Q: What does r2SCAN give for KZn₂BS₃Cl₂ (space group R32, #155)?
A: The atomic volume is 23.9 Å^3/atom.

Task: estimate the HSE06 result for Rh₂CuAl (space group Fm3̄m, #225) (remark: without LO-TO splitting).
Answer: highest Γ-point phonon frequency 301 cm⁻¹

Q: What does PBEsol give for BaRhCoP₂ (space group I4̄m2, #119) (using the BaRhCoAs₂ cell parameters)?
A: The total magnetic moment per atom is 0.13 Bohr magnetons per atom.

Q: What does PBEsol give for Y3O (space group P6322)?
A: The heat of formation is -1.46 eV atom⁻¹.

Q: What does SevenNet-0 (machine-learned potential) give for CaZnO₂ (space group I4₁/amd, #141)?
A: The atomic volume is 12.2 Å^3/atom.

Task: estimate the PET-OMat-S (machine-learned potential) result for V3AgCu (space group I4mm).
Answer: arithmetic mean of the Voigt and Reuss shear moduli 44.27 GPa, Hill Young's modulus E_H 120.6 GPa, c11 217.7 GPa, c12 116.6 GPa, c13 119.8 GPa and c33 174.3 GPa

Task: estimate the LDA result for TiRh5 (space group Cmmm) (+1% uniaxial strain along [001]).
Answer: atomic volume 13.5 Å^3/atom

Q: What does r2SCAN give for Ti₇NbC₄ (space group R3m, #160) (remark: doubtful)?
A: The ρ(300 K) is 70.5 μΩ cm.